First-principles data

Cu4Mn13Al11Te32 (space group P-4) / r2SCAN+rVV10, quasi-harmonic to first order / average linear thermal expansion coefficient from 300 to 1000 K calculated with r2SCAN: 6.7 ppm/°C / constant-volume thermal pressure coefficient at 300 K from the r2SCAN functional: 0.72 MPa/K / thermodynamic Gruneisen parameter γ_th at T = 300 K from the r2SCAN meta-GGA: 0.55 / vdW-corrected r2SCAN CLTE at T = 300 K, averaged over the three axes: 6.1 ppm/°C